Computed values

Calculations on the etch step (*Si)3Si(CH3) + H2O(g) → (*Si)2Si(CH3)(OH) + *SiH (H2O breaking the Si-Si back bond) on H-terminated Si(111) (one H per surface Si atom) (1.15 nm² surface cell) with transition-state theory on r²SCAN+rVV10 (remark: this method missed its lab check on barriers) yield a log10 of the rate of crossing the barrier in s⁻¹ (from the gas at 1 Torr, per free site, 25 °C) of -30.2, a log10 of the rate of crossing the barrier in s⁻¹ (from the gas at 1 Torr, per free site, 250 °C) of -16.4, a log10 of the rate of crossing the barrier in s⁻¹ (from the gas at 1 Torr, per free site, 600 °C) of -8.9 and a log10 of the rate constant of crossing the barrier in s⁻¹ (from the adsorbed state, 25 °C) of -24.4.
Calculations on the Cl-O pair (Cl off-centre on a vacant Al site and interstitial O) in CuAl2 [I4/mcm] (θ phase structure, 96-site supercell, 4.26 Å apart, sharing no host neighbours, Cl beside 3 Al, O beside 4 Al) with PBEsol on rescaled r²SCAN geometries (remark: not checked against measurements; the lone Cl has another site of nearly the same energy; may include binding to the vacancy beside Cl) yield a binding energy (positive if they attract) of 0.184 eV.
With DFT (r2SCAN), we obtain for an In atom (bonded to 5 O; to 6 O without the defect; 3.66 Å from the defect) at an O vacancy (charge 0; the missing O was bonded to 3 In and 1 Zn; nearest metals In at 1.6 Å, Zn at 1.8 Å, In at 2.0 Å, In at 2.9 Å and In at 3.7 Å) in In-Zn-O in the amorphous phase (In:Zn at. ratio 2:1) (remark: such values missed their lab check, which had only other elements; a learned potential made the glass; includes a lasting rearrangement of the glass) a quadrupole coupling C_Q of ¹¹⁵In of -91 MHz and a field-gradient asymmetry η of 0.25.
With HSE06 (partly with r²SCAN force constants) + T-matrix and Boltzmann transport, we obtain for a substitutional W impurity at the Ge site in zinc-blende GeSi [F-43m, cubic] (ordered approximant, net defect charge -2 e, 1×10²⁶ defects/m³, e-ph scattering omitted) (remark: the same calculation in r2SCAN missed its lab check on dopants that give free carriers; from a small supercell, whose images affect the defect strongly; the real, disordered material conducts heat much less well) a mean phonon-defect scattering rate from the force-constant change alone (0.5 THz) of 0.019 ns⁻¹, a mean phonon-defect scattering rate from the force-constant change alone (1 THz) of 0.30 ns⁻¹, a mean phonon-defect scattering rate from the force-constant change alone (1.5 THz) of 1.6 ns⁻¹, a mean phonon-defect scattering rate from the force-constant change alone (2 THz) of 6.9 ns⁻¹, a mean phonon-defect scattering rate from the force-constant change alone (3 THz) of 85 ns⁻¹ and a mean phonon-defect scattering rate from the force-constant change alone (4 THz) of 45 ns⁻¹.